With r2SCAN-D4//ωB97X-D3(BJ), we obtain for the gas-phase dissociative electron attachment e⁻ + BMe2(CH2SiMe3) → BMe(CH2SiMe3)⁻ + CH3 (remark: not checked against measurements) a thermochemical onset at 0 K of 4.12 eV.
Calculations on the gas-phase dissociative electron attachment e⁻ + CoCp(CO)(CNMe) → Co(CO)(CNMe)⁻ + Cp (CNMe: methyl isocyanide) with r2SCAN-D4//ωB97X-D3(BJ) (remark: not checked against measurements; the double hybrid and the other functionals disagree; a ground state's spin is unsure) yield a thermochemical onset at 0 K of 2.72 eV.
With CCSD(T)//ωB97X-D3(BJ), we obtain for the gas-phase dissociative electron attachment e⁻ + SbH2(NHtBu) → SbH2⁻ + NHtBu (remark: not checked against measurements) a thermochemical onset at 0 K of 1.03 eV.
With B2GP-PLYP-D3(BJ)//ωB97X-D3(BJ), we obtain for the gas-phase dissociative electron attachment e⁻ + Sb(SMe)3 → Sb(SMe)2⁻ + SMe (remark: not checked against measurements) a thermochemical onset at 0 K of 0.69 eV.
Calculations on the gas-phase dissociative electron attachment e⁻ + Mo(CO)4(py) → Mo(CO)3(py)⁻ + CO (py: pyridine) with r2SCAN-D4//ωB97X-D3(BJ) (remark: not checked against measurements) yield a thermochemical onset at 0 K of 0.12 eV.
With PBE0-D3(BJ)//ωB97X-D3(BJ), we obtain for the gas-phase dissociative ionization e⁻ + PdF(hfac) → Pd(hfac) + F⁺ + 2 e⁻ (hfac: hexafluoroacetylacetonato) (remark: not checked against measurements) a thermochemical onset at 0 K of 20.56 eV.
With ωB97M-V//ωB97X-D3(BJ), we obtain for the gas-phase dissociative electron attachment e⁻ + MnCp(CO)(PH3) → Mn(CO)(PH3)⁻ + Cp (remark: not checked against measurements; a ground state's spin is unsure; spin-contaminated) a thermochemical onset at 0 K of 3.21 eV.
Calculations on the gas-phase channel e⁻ + WOCl₄·C4H8O → WOCl₄⁺ + C4H8O + 2 e⁻ (thf: tetrahydrofuran) with r2SCAN-D4//ωB97X-D3(BJ) (remark: not checked against measurements) yield a thermochemical onset at 0 K of 11.04 eV.
With PBE0-D3(BJ)//ωB97X-D3(BJ), we obtain for the gas-phase ion-pair formation e⁻ + MgCpCl → MgCp⁺ + Cl⁻ + e⁻ (remark: not checked against measurements) a thermochemical onset at 0 K of 7.88 eV.
With PBE0-D3(BJ)//ωB97X-D3(BJ), we obtain for the gas-phase dissociative ionization e⁻ + AlCl2(iPr-amd) → AlCl2⁺ + iPr-amd + 2 e⁻ (iPr-amd: N,N'-diisopropylacetamidinato) (remark: not checked against measurements) a thermochemical onset at 0 K of 13.24 eV.
With ωB97M-V//ωB97X-D3(BJ), we obtain for the gas-phase dissociative electron attachment e⁻ + PtCpMe3 → PtCpMe2⁻ + CH3 (remark: not checked against measurements) a thermochemical onset at 0 K of 0.60 eV.
Calculations on the gas-phase dissociative ionization e⁻ + MnCp(CO)(PF3) → MnCp(PF3)⁺ + CO + 2 e⁻ with r2SCAN-D4//ωB97X-D3(BJ) (remark: not checked against measurements; a ground state's spin is unsure) yield a thermochemical onset at 0 K of 7.99 eV.
With ωB97M-V//ωB97X-D3(BJ), we obtain for the gas-phase dissociative ionization e⁻ + Mn(NH2)(CO)3 → Mn(CO)3⁺ + NH2 + 2 e⁻ (remark: not checked against measurements; unsure, as CCSD(T) disagrees) a thermochemical onset at 0 K of 9.52 eV.
With B2GP-PLYP-D3(BJ)//ωB97X-D3(BJ), we obtain for the gas-phase dissociative ionization e⁻ + Sn(tBu)(NMe2)3 → Sn(tBu)(NMe2)2 + NMe2⁺ (rearranged) + 2 e⁻ (remark: not checked against measurements) a thermochemical onset at 0 K of 8.22 eV.
With ωB97M-V//ωB97X-D3(BJ), we obtain for the gas-phase ion-pair formation e⁻ + YCp2Br → YCp2⁺ + Br⁻ + e⁻ (remark: not checked against measurements) a thermochemical onset at 0 K of 6.36 eV.
Calculations on the gas-phase ion-pair formation e⁻ + CoCp(CO)(CNMe) → Co(CO)(CNMe)⁺ + Cp⁻ + e⁻ (CNMe: methyl isocyanide) with r2SCAN-D4//ωB97X-D3(BJ) (remark: not checked against measurements) yield a thermochemical onset at 0 K of 8.08 eV.
Calculations on the gas-phase dissociative electron attachment e⁻ + Ge(NMe2)2 → Ge(NMe2) + NMe2⁻ with CCSD(T)//ωB97X-D3(BJ) (remark: not checked against measurements) yield a thermochemical onset at 0 K of 2.46 eV.
Calculations on the gas-phase ion-pair formation e⁻ + VCpF → VCp⁺ + F⁻ + e⁻ with r2SCAN-D4//ωB97X-D3(BJ) (remark: not checked against measurements) yield a thermochemical onset at 0 K of 9.09 eV.
With PBE0-D3(BJ)//ωB97X-D3(BJ), we obtain for the reaction Cr(CO)₅(PF₃)(g) + e⁻ → Cr(CO)₅⁺(g) + PF₃(g) + 2e⁻ (remark: not checked against measurements; the double hybrid and the other functionals disagree; a ground state's spin is unsure) a thermochemical onset at 0 K of 9.77 eV.
With PBE0-D3(BJ)//ωB97X-D3(BJ), we obtain for the gas-phase ion-pair formation e⁻ + Ti(OMe)4(NHMe2) → Ti(OMe)3(NHMe2)⁺ + OCH3⁻ + e⁻ (remark: not checked against measurements) a thermochemical onset at 0 K of 7.06 eV.
With CCSD(T)//ωB97X-D3(BJ), we obtain for the gas-phase ion-pair formation e⁻ + InBr3(NCMe) → InBr2(NCMe)⁺ + Br⁻ + e⁻ (NCMe: acetonitrile) (remark: not checked against measurements) a thermochemical onset at 0 K of 6.70 eV.
Calculations on the gas-phase dissociative electron attachment e⁻ + ScH(tBu)2 → ScH(tBu) + tBu⁻ with ωB97M-V//ωB97X-D3(BJ) (remark: not checked against measurements) yield a thermochemical onset at 0 K of 2.74 eV.
Calculations on the gas-phase dissociative ionization e⁻ + YEt2(NH2) → YEt(NH2) + C2H5⁺ + 2 e⁻ with PBE0-D3(BJ)//ωB97X-D3(BJ) (remark: not checked against measurements) yield a thermochemical onset at 0 K of 10.76 eV.
With CCSD(T)//ωB97X-D3(BJ), we obtain for the gas-phase dissociative ionization e⁻ + SnMe3(SMe) → SnMe2(SMe) + CH3⁺ + 2 e⁻ (remark: not checked against measurements) a thermochemical onset at 0 K of 12.72 eV.
With B2GP-PLYP-D3(BJ)//ωB97X-D3(BJ), we obtain for the gas-phase dissociative ionization e⁻ + TiCl3(dmae) → TiCl3⁺ + dmae + 2 e⁻ (dmae: 2-dimethylaminoethoxo) (remark: not checked against measurements) a thermochemical onset at 0 K of 13.55 eV.
With ωB97M-V//ωB97X-D3(BJ), we obtain for the gas-phase dissociative ionization e⁻ + Mn(iPr-amd)2 → Mn(iPr-amd)⁺ + iPr-amd + 2 e⁻ (iPr-amd: N,N'-diisopropylacetamidinato) (remark: not checked against measurements) a thermochemical onset at 0 K of 9.92 eV.
Calculations on the gas-phase dissociative electron attachment e⁻ + InMe2(tBu) → InMe(tBu) + CH3⁻ with CCSD(T)//ωB97X-D3(BJ) (remark: not checked against measurements) yield a thermochemical onset at 0 K of 2.59 eV.
With CCSD(T)//ωB97X-D3(BJ), we obtain for the gas-phase dissociative electron attachment e⁻ + TaF4(OH) → TaF3(OH) + F⁻ (remark: not checked against measurements) a thermochemical onset at 0 K of 2.70 eV.
Calculations on the gas-phase dissociative ionization e⁻ + SbCl2(NHtBu) → SbCl(NHtBu) + Cl⁺ + 2 e⁻ with B2GP-PLYP-D3(BJ)//ωB97X-D3(BJ) (remark: not checked against measurements) yield a thermochemical onset at 0 K of 16.35 eV.
With CCSD(T)//ωB97X-D3(BJ), we obtain for the gas-phase dissociative ionization e⁻ + SiCl2(OSiMe3) → SiCl(OSiMe3)⁺ + Cl + 2 e⁻ (remark: not checked against measurements) a thermochemical onset at 0 K of 11.50 eV.
With ωB97M-V//ωB97X-D3(BJ), we obtain for the gas-phase dissociative ionization e⁻ + TiCl₄(py) → TiCl₃(py) + Cl⁺ + 2 e⁻ (py: pyridine) (remark: not checked against measurements) a thermochemical onset at 0 K of 15.79 eV.
Calculations on the gas-phase dissociative ionization e⁻ + SnH3(NHtBu) → SnH2(NHtBu)⁺ + H + 2 e⁻ with CCSD(T)//ωB97X-D3(BJ) (remark: not checked against measurements) yield a thermochemical onset at 0 K of 9.59 eV.